Simulation summary

## monoclinic HfO$_{2}$, substitutional Ba on the Hf site adjacent to substitutional Ti on the Hf site, charge -3, spin 1/2, about C1 symmetry, nucleus: Hf with 7 O at 2.06 to 2.21 Å, 3.2 Å from the atom with the most spin
DD-PBE0 on HSE06 geometries results
Voronoi atomic spin population ρ: 0.001 electrons